We ran HSE06 + SOC on the ZnS₀.₁₂₅Se₀.₈₇₅/GaAs heterojunction, (110) orientation, at the in-plane lattice constant of GaAs and found that its band offset VBM(ZnS₀.₁₂₅Se₀.₈₇₅) − VBM(GaAs) is -0.988 eV, its computed band gap Eg of ZnS₀.₁₂₅Se₀.₈₇₅ is 2.34 eV and its computed band gap Eg of GaAs is 1.30 eV.
We ran r2SCAN+rVV10 on the Sb (0001)/SrHfO₃ (001) interface (remark: this method failed a lab check: a work of adhesion's change between two substrates) and found that its work of separation is 0.460 J/m^2 and its min(W_sep, 2γ_metal) is 0.456 J/m^2.